Calculated properties

With r2SCAN+rVV10, we obtain for sodium tetrachloromercurate (space group Cmmm) a highest zone-centre vibrational wavenumber excluding the longitudinal-optical (LO) shift of 218 1/cm, a frequency of the most intense Raman mode in the 120–400 cm⁻¹ range of 211 1/cm, a Raman efficiency of the most intense line between 120 and 400 cm⁻¹ of 315.6 10⁻⁹ per cm and steradian, an integrated intensity of the strongest Raman peak between 120 and 400 cm⁻¹ relative to the whole spectrum of 71 % and a total Raman dS/dΩ (non-LO modes, 120–400 cm⁻¹) of 400.7 10⁻⁹ per cm and steradian.